Simulation summary

- Ir₃Mo₂Zn (space group P4/mmm): DFT (PBEsol) density 16.21 g/cm³, mean nearest-neighbor separation 2.681 Å, length of lattice vector a 2.776 Å, c-axis lattice parameter 11.09 Å, average nearest-neighbor distance at the 12-coordinate Mo site 2.734 Å
- CrIrTiZn (space group F-43m), -2% uniaxial strain along [001]: DFT (PBEsol) density 10.82 g/cm³, mean nearest-neighbor separation 2.612 Å, shortest center-to-vertex distance in the Zn coordination polyhedron 2.612 Å, longest Zn–neighbour distance in the first coordination sphere 2.612 Å, average transverse strain 0.745 %
- HfPd4Ga3 (space group R-3m): r2SCAN meta-GGA density 10.94 g/cm³, mean nearest-neighbor separation 2.615 Å, length of lattice vector a 4.438 Å, c-axis lattice parameter 21.72 Å, mean first-shell distance at the Ga site 2.846 Å
- Al₂Ca₂O₅ (space group Immm): HSE06 hybrid DFT density 2.245 g/cm³, mean nearest-neighbor separation 1.833 Å, length of lattice vector a 3.497 Å, b-axis lattice constant 5.765 Å, c-axis lattice parameter 15.72 Å, average nearest-neighbor distance at the 6-coordinate Ca site 2.403 Å; vs lab value: Al2Ca2O5 (orthorhombic, Ima2): density 3480 kg/m³, or 3.48 g/cm³ (prepared at 2500 MPa, X-ray density)